Calculated properties

1. C8H6Cl2LiN2O5 (P-1): DFT-HSE06 computed least direct gap 1.26 eV, computed band gap with spin-orbit coupling 1.25 eV
2. Li3Sc2NpS6 (C2/m): DFT-HSE06 computed least direct gap 1.57 eV
3. Tl2SbOF5 (I4mm): DFT-HSE06 computed least direct gap 4.24 eV, computed band gap with spin-orbit coupling 4.09 eV, computed least direct gap with spin-orbit coupling 4.09 eV
4. Na6GaAs3 (P-1): DFT-r2SCAN computed least direct gap 1.17 eV
5. In2S3 (Cm): DFT-HSE06 computed least direct gap 2.28 eV, computed band gap with spin-orbit coupling 1.88 eV; vs experiment: In2S3 (β, I41/amd): smallest direct gap = 2.03 eV (300 K, optical), band gap = 2.0 eV
6. La3BO3N2 (Pnma): GW (G0W0 from r²SCAN) computed least direct gap 2.38 eV, quasiparticle weight at valence top 0.77, quasiparticle weight at conduction bottom 0.82, computed band gap with spin-orbit coupling 2.38 eV, computed least direct gap with spin-orbit coupling 2.38 eV
7. C18H8F16I2N4 (P-1): r²SCAN+rVV10 computed least direct gap 2.01 eV, computed band gap with spin-orbit coupling 2.00 eV
8. RbNaZn3O4 (Cm): DFT-HSE06 computed least direct gap 2.93 eV, computed band gap with spin-orbit coupling 2.93 eV
9. Ba3Ga2Sb4 (C2/c): DFT-HSE06 computed least direct gap 0.90 eV, computed band gap with spin-orbit coupling 0.66 eV, computed least direct gap with spin-orbit coupling 0.79 eV
10. Tl2CaFeF6 (I4/mmm): DFT-HSE06 computed least direct gap 2.51 eV, computed band gap with spin-orbit coupling 2.22 eV
11. C8H15ClFNO4 (P-1): DFT-HSE06 computed least direct gap 6.27 eV, computed band gap with spin-orbit coupling 6.24 eV
12. Ca2YbTe3 (P-3m1): DFT-HSE06 computed least direct gap 1.76 eV, computed band gap with spin-orbit coupling 1.08 eV, computed least direct gap with spin-orbit coupling 1.16 eV
13. PbMn2I6 (C2/m): DFT-HSE06 computed least direct gap 3.44 eV, computed band gap with spin-orbit coupling 2.80 eV
14. RbCeCoS3 (Cmcm): DFT-HSE06 computed least direct gap 1.03 eV
15. C16H13BrN4O4S (P-1): DFT-HSE06 computed least direct gap 2.44 eV, computed band gap with spin-orbit coupling 2.39 eV
16. C8H8Br2O2 (P2_1/c): r²SCAN+rVV10 computed least direct gap 3.29 eV
17. Cs2ReO2Cl4 (I4/mmm): DFT-HSE06 computed least direct gap 2.54 eV
18. RbNaSrBr4 (P2_1/m): r²SCAN+rVV10 computed least direct gap 4.51 eV
19. Sr2NF (R-3m): DFT-HSE06 computed least direct gap 2.70 eV, computed band gap with spin-orbit coupling 2.59 eV
20. C5H2N2O6U (C2/c): DFT-HSE06 computed least direct gap 3.61 eV, computed band gap with spin-orbit coupling 3.53 eV, computed least direct gap with spin-orbit coupling 3.53 eV
21. pyrite-type MnSe2: DFT-HSE06 computed least direct gap 1.87 eV
22. La3ScSe6 (Cmc2_1): DFT-HSE06 computed least direct gap 2.75 eV, computed band gap with spin-orbit coupling 2.70 eV
23. Cs2AgGaF6 (Fm-3m): DFT-HSE06 computed least direct gap 4.88 eV, computed band gap with spin-orbit coupling 4.82 eV
24. Gd3VO7 (C222_1): DFT-HSE06 computed least direct gap 2.97 eV
25. CsRb2CuCl5 (Ibam): DFT-HSE06 computed least direct gap 2.34 eV
26. La4N2SeS2 (C2/m): DFT-HSE06 computed least direct gap 1.67 eV, computed band gap with spin-orbit coupling 1.66 eV
27. FeSnSbO6 (P4_2nm): DFT-HSE06 computed least direct gap 3.61 eV, computed band gap with spin-orbit coupling 3.61 eV
28. ZnVP2O7 (P-1): DFT-HSE06 computed least direct gap 2.66 eV
29. ordered Cs0.4Na0.6H (C2/m): DFT-HSE06 computed least direct gap 4.16 eV, computed band gap with spin-orbit coupling 4.16 eV
30. CaWO4 (I4_1/amd): DFT-HSE06 computed least direct gap 6.03 eV, computed band gap with spin-orbit coupling 6.02 eV, computed least direct gap with spin-orbit coupling 6.02 eV
31. double perovskite Ca2FeReO6: DFT-HSE06 computed least direct gap 1.02 eV; vs experiment: band gap = 0.05 eV (monoclinic double perovskite, approximate, below 150 K, photoelectron spectroscopy)
32. ordered Cs0.5Li0.5CeS2 (Cmcm): DFT-HSE06 computed least direct gap 2.73 eV